DFT results

Crystal, Space group, System, Method, Remark, Result
"Ag/Ag(2 ML)/W(110) (single adatom, pseudomorphic film)", -, -, RPBE, not checked against measurements; a lower route may have been missed; probably depends on the cell's size; the added element's arrangement is assumed, "ΔE_hop, easy direction 0.122 eV"
"Ga,F-codoped polar orthorhombic ZrO2 (Pca2₁) with Ga on 3.12% of cation sites and F on 1.56% of anion sites", -, "stress-free, Zr31GaO63F SQS supercell, one configuration", LDA, -, "mean static dielectric constant at fixed strain 24.8; ε11^S (static, a = long axis) 21.5; clamped static relative permittivity along b 26.5; εc at fixed strain (static, polar axis) 26.3"
monoclinic gallium(III) oxide, -, "chromium at the gallium position (Cr_Ga), charge 0, spin 3/2, on the Ga site with 6 O at a mean 2.00 Å, about Cs symmetry, nucleus: Ga with 4 O at 1.83 to 1.87 Å, 3.41 Å from the atom with the most spin, mean of 2 alike", HSE06, the isotropic part lacks core polarization, isotropic hf interaction constant a of ⁶⁹Ga 6.33 MHz; dipolar hyperfine coupling T(⁶⁹Ga) (A∥ = A_iso + 2T) 0.65 MHz
ruthenium aluminide, Pm-3m, "sheared along [001] on (110), cell otherwise free to relax", RPBE, past the first instability in r2SCAN, shear stress (true) at 21% applied shear strain 16.2 GPa; shear stress (true) at 24.5% applied shear strain 16.0 GPa; shear stress (true) at 28% applied shear strain 15.6 GPa